Calculations on Sr3Ni6As4P2 (space group Immm, no. 71) with r2SCAN meta-GGA yield a phosphorus 3p occupation number per atom of 3.9 and a normalized first moment of the occupied P 3p projected density of states about EF of -4.81 eV.
Calculations on LaSc2Al3 (space group P4/mmm, no. 123) with r2SCAN meta-GGA yield an aluminum 3p occupation number per atom of 2.2 and a normalized first moment of the occupied Al 3p projected density of states about EF of -2.34 eV.
With r2SCAN meta-GGA, we obtain for YRh5In4 (space group P4/mmm, no. 123) an indium 5p occupation number per atom of 2.0 and a normalized first moment of the occupied In 5p projected density of states about EF of -4.04 eV.
With r2SCAN meta-GGA, we obtain for Hf3VRu2 (space group P4/mmm, no. 123) a hafnium 5d occupation number per atom of 2.9, a normalized first moment of the occupied Hf 5d projected density of states about EF of -2.71 eV, a vanadium 3d occupation number per atom of 3.8, a normalized first moment of the occupied V 3d projected density of states about EF of -1.84 eV, a ruthenium 4d occupation number per atom of 7.4 and a normalized first moment of the occupied Ru 4d projected density of states about EF of -2.90 eV.
Calculations on TiRh3Ga2 (space group Cmmm, no. 65) with r2SCAN meta-GGA yield a titanium 3d occupation number per atom of 2.7, a normalized first moment of the occupied Ti 3d projected density of states about EF of -3.18 eV, a rhodium 4d occupation number per atom of 8.4, a normalized first moment of the occupied Rh 4d projected density of states about EF of -3.32 eV, a gallium 4s occupation number per atom of 1.0 and a normalized first moment of the occupied Ga 4s projected density of states about EF of -8.06 eV.
With r2SCAN+rVV10, we obtain for Na3OsBr8 (space group C222, no. 21) an osmium 5d occupation number per atom of 6.1, a normalized first moment of the occupied Os 5d projected density of states about EF of -4.17 eV, a bromine 4p occupation number per atom of 5.4 and a normalized first moment of the occupied Br 4p projected density of states about EF of -2.18 eV.
Calculations on La7GeBi2N2 (space group I4/mmm, no. 139) with r2SCAN+rVV10 yield a germanium 4p occupation number per atom of 2.9, a normalized first moment of the occupied Ge 4p projected density of states about EF of -1.95 eV, a bismuth 6s occupation number per atom of 1.6, a normalized first moment of the occupied Bi 6s projected density of states about EF of -10.99 eV, a bismuth 6p occupation number per atom of 3.7 and a normalized first moment of the occupied Bi 6p projected density of states about EF of -2.54 eV.
Calculations on Fe2Rh5Cu (space group I4/mmm, no. 139) with r2SCAN meta-GGA yield an iron 3d occupation number per atom of 6.4, a normalized first moment of the occupied Fe 3d projected density of states about EF of -3.55 eV, a rhodium 4d occupation number per atom of 8.3, a normalized first moment of the occupied Rh 4d projected density of states about EF of -2.73 eV, a copper 3d occupation number per atom of 9.7 and a normalized first moment of the occupied Cu 3d projected density of states about EF of -3.00 eV.
Calculations on La2ScRh3Sb4 (space group P-4m2) with r2SCAN meta-GGA yield a rhodium 4d occupation number per atom of 8.5, a normalized first moment of the occupied Rh 4d projected density of states about EF of -2.51 eV, an antimony 5s occupation number per atom of 1.5, a normalized first moment of the occupied Sb 5s projected density of states about EF of -10.07 eV, an antimony 5p occupation number per atom of 3.4 and a normalized first moment of the occupied Sb 5p projected density of states about EF of -3.55 eV.
With r2SCAN+rVV10, we obtain for C18H16FN (space group P-1, no. 2) a carbon 2p occupation number per atom of 2.8, an occupied C 2p band center relative to the valence band maximum of -5.19 eV, a hydrogen 1s occupation number per atom of 0.7, an occupied H 1s band center relative to the valence band maximum of -6.17 eV, a nitrogen 2p occupation number per atom of 3.7 and an occupied N 2p band center relative to the valence band maximum of -5.28 eV.
With r2SCAN meta-GGA, we obtain for Y8C3As2 (space group C2/m, no. 12) an yttrium 4d occupation number per atom of 1.9, a carbon 2p occupation number per atom of 3.4, a normalized first moment of the occupied C 2p projected density of states about EF of -2.14 eV, an arsenic 4s occupation number per atom of 1.5, a normalized first moment of the occupied As 4s projected density of states about EF of -10.93 eV and an arsenic 4p occupation number per atom of 4.0.
Calculations on C16H8F3NS3 (space group P-1, no. 2) with r2SCAN+rVV10 yield a sulfur 3p occupation number per atom of 3.8, an occupied S 3p band center relative to the valence band maximum of -3.92 eV, a fluorine 2p occupation number per atom of 5.1 and an occupied F 2p band center relative to the valence band maximum of -6.66 eV.
With r2SCAN meta-GGA, we obtain for IrZn4 (space group Im-3m, no. 229) an iridium 5d occupation number per atom of 8.7, a normalized first moment of the occupied Ir 5d projected density of states about EF of -2.47 eV, a zinc 3d occupation number per atom of 10 and a normalized first moment of the occupied Zn 3d projected density of states about EF of -6.84 eV.
Calculations on CdFePa2O8 (space group I-4) with r2SCAN meta-GGA yield a cadmium 4d occupation number per atom of 9.9, an occupied Cd 4d band center relative to the valence band maximum of -6.47 eV, an iron 3d occupation number per atom of 5.7, an occupied Fe 3d band center relative to the valence band maximum of -3.86 eV, a protactinium 6d occupation number per atom of 1.5 and an occupied Pa 6d band center relative to the valence band maximum of -3.47 eV.
Calculations on Lu4Zn5Ge6 (space group Cmc21, no. 36) with r2SCAN meta-GGA yield a lutetium 5d occupation number per atom of 2.3, a normalized first moment of the occupied Lu 5d projected density of states about EF of -3.52 eV, a lutetium 4f occupation number per atom of 14, a normalized first moment of the occupied Lu 4f projected density of states about EF of -5.66 eV, a zinc 3d occupation number per atom of 9.9 and a normalized first moment of the occupied Zn 3d projected density of states about EF of -8.18 eV.
With r2SCAN meta-GGA, we obtain for Ba2Ir4Sn5 (space group Cmcm, no. 63) a tin 5p occupation number per atom of 2.9 and an occupied Sn 5p band center relative to the valence band maximum of -3.31 eV.
With r2SCAN meta-GGA, we obtain for FeAl2 (space group Pnma, no. 62) an iron 3d occupation number per atom of 7.0, a normalized first moment of the occupied Fe 3d projected density of states about EF of -2.22 eV, an aluminum 3p occupation number per atom of 2.3 and a normalized first moment of the occupied Al 3p projected density of states about EF of -4.39 eV.
Calculations on Ni2RuPd (space group P4/mmm) with r2SCAN meta-GGA yield a nickel 3d occupation number per atom of 8.8, a normalized first moment of the occupied Ni 3d projected density of states about EF of -1.93 eV, a ruthenium 4d occupation number per atom of 7.2, a normalized first moment of the occupied Ru 4d projected density of states about EF of -3.39 eV, a palladium 4d occupation number per atom of 9.3 and a normalized first moment of the occupied Pd 4d projected density of states about EF of -3.28 eV.
With r2SCAN+rVV10, we obtain for K2MgZr2Se6 (space group C2/m, no. 12) a potassium 3p occupation number per atom of 6.0, an occupied K 3p band center relative to the valence band maximum of -13.63 eV, a zirconium 4d occupation number per atom of 2.6, a selenium 4p occupation number per atom of 4.9 and an occupied Se 4p band center relative to the valence band maximum of -2.10 eV.
With r2SCAN+rVV10, we obtain for CaRe3(OH)3S4·3H2O (space group P-3, no. 147) a sulfur 3p occupation number per atom of 4.5 and an occupied S 3p band center relative to the valence band maximum of -2.77 eV.
With r2SCAN meta-GGA, we obtain for TiFeCo2 (space group P4/mmm, no. 123) a titanium 3d occupation number per atom of 3.0, a normalized first moment of the occupied Ti 3d projected density of states about EF of -2.47 eV, an iron 3d occupation number per atom of 6.6, a normalized first moment of the occupied Fe 3d projected density of states about EF of -3.66 eV, a cobalt 3d occupation number per atom of 7.8 and a normalized first moment of the occupied Co 3d projected density of states about EF of -2.81 eV.
With r2SCAN+rVV10, we obtain for C14H11N3O5 (space group P-1) a carbon 2p occupation number per atom of 2.7, an occupied C 2p band center relative to the valence band maximum of -4.82 eV, a hydrogen 1s occupation number per atom of 0.7, an occupied H 1s band center relative to the valence band maximum of -5.50 eV, an oxygen 2p occupation number per atom of 4.4 and an occupied O 2p band center relative to the valence band maximum of -3.43 eV.
With r2SCAN+rVV10, we obtain for C6H14Cl2FeNO5 (space group P-1, no. 2) a nitrogen 2p occupation number per atom of 3.2, an occupied N 2p band center relative to the valence band maximum of -6.26 eV, a hydrogen 1s occupation number per atom of 0.6, an occupied H 1s band center relative to the valence band maximum of -4.97 eV, an iron 3d occupation number per atom of 5.8 and an occupied Fe 3d band center relative to the valence band maximum of -3.82 eV.
With r2SCAN+U, we obtain for CaBi4Cu3O12 (space group Im-3) an oxygen 2p occupation number per atom of 5.0 and a normalized first moment of the occupied O 2p projected density of states about EF of -3.75 eV.
With r2SCAN meta-GGA, we obtain for Y7Fe4C9 (space group C2/m, no. 12) an yttrium 4d occupation number per atom of 2.0, a normalized first moment of the occupied Y 4d projected density of states about EF of -2.99 eV, an iron 3d occupation number per atom of 6.7, a normalized first moment of the occupied Fe 3d projected density of states about EF of -2.72 eV, a carbon 2p occupation number per atom of 3.3 and a normalized first moment of the occupied C 2p projected density of states about EF of -4.03 eV.
Calculations on La5Rh3In2 (space group I213) with r2SCAN meta-GGA yield a lanthanum 5d occupation number per atom of 2.1, a normalized first moment of the occupied La 5d projected density of states about EF of -2.03 eV, a lanthanum 4f occupation number per atom of 0.2, a normalized first moment of the occupied La 4f projected density of states about EF of -1.79 eV, a rhodium 4d occupation number per atom of 8.3 and a normalized first moment of the occupied Rh 4d projected density of states about EF of -2.59 eV.
Calculations on Co6Ge2P (space group P-62m, no. 189) with r2SCAN meta-GGA yield a phosphorus 3p occupation number per atom of 3.7 and a normalized first moment of the occupied P 3p projected density of states about EF of -6.11 eV.
Calculations on Mg3Si6As8 (space group P4332) with r2SCAN meta-GGA yield a silicon 3p occupation number per atom of 2.5, an arsenic 4s occupation number per atom of 1.7, an occupied As 4s band center relative to the valence band maximum of -10.12 eV, an arsenic 4p occupation number per atom of 4.0 and an occupied As 4p band center relative to the valence band maximum of -2.24 eV.
Calculations on TlMnVBr6 (space group C2) with r2SCAN+U+rVV10 yield a thallium 6s occupation number per atom of 2.0, an occupied Tl 6s band center relative to the valence band maximum of -3.75 eV, a thallium 6p occupation number per atom of 0.8, a manganese 3d occupation number per atom of 5.2, an occupied Mn 3d band center relative to the valence band maximum of -3.47 eV and a vanadium 3d occupation number per atom of 3.4.
With r2SCAN+rVV10, we obtain for FrFeTe2 (space group Immm) an iron 3d occupation number per atom of 6.5, an occupied Fe 3d band center relative to the valence band maximum of -3.63 eV, a tellurium 5s occupation number per atom of 1.9, an occupied Te 5s band center relative to the valence band maximum of -10.78 eV, a tellurium 5p occupation number per atom of 4.8 and an occupied Te 5p band center relative to the valence band maximum of -2.05 eV.
Calculations on Rb4AsCl (space group I41/amd, no. 141) with r2SCAN+rVV10 yield a chlorine 3p occupation number per atom of 5.8 and an occupied Cl 3p band center relative to the valence band maximum of -4.99 eV.
Calculations on Ag8Au2Sn (space group C2/m, no. 12) with r2SCAN meta-GGA yield a silver 4d occupation number per atom of 9.9, a normalized first moment of the occupied Ag 4d projected density of states about EF of -4.86 eV, a gold 5d occupation number per atom of 9.8, a normalized first moment of the occupied Au 5d projected density of states about EF of -4.27 eV, a tin 5s occupation number per atom of 1.7 and a normalized first moment of the occupied Sn 5s projected density of states about EF of -7.50 eV.